Formula  Symmetry  Case  Theory  Result
BO2SY  Cmc21  -  DFT-r2SCAN  highest zone-centre vibration of the computed cell 1506 cm⁻¹
Br2Ga  C2/m  -  PET-OMat-S+D3(BJ) (machine-learned potential)  highest zone-centre vibration of the computed cell 308.0 cm⁻¹
InLaOTe2  Pca21  constrained to the LaGaOTe2 lattice  DFT-PBEsol  highest zone-centre vibration of the computed cell 455.7 cm⁻¹
Sb2Te3  Cm  -  rVV10  highest zone-centre vibration of the computed cell 158.8 cm⁻¹
O4VZn2  Fd-3m  -  DFT-PBEsol  highest zone-centre vibration of the computed cell 709.6 cm⁻¹; largest spin moment on one atom 0.802 μB
Au2C8CsN8Rb5  P1  -  DFT-r2SCAN  highest zone-centre vibration of the computed cell 2142 cm⁻¹
FeGa2S4  C2/m  -  rVV10  highest zone-centre vibration of the computed cell 415.6 cm⁻¹
Cd2HgS2Se2Zn  Pmm2  -  DFT-r2SCAN  highest zone-centre vibration of the computed cell 294.8 cm⁻¹; energy of mixing from Cd2HgZnSe4 and Cd2HgZnS4 in the Pmm2 structure 8.351 meV/atom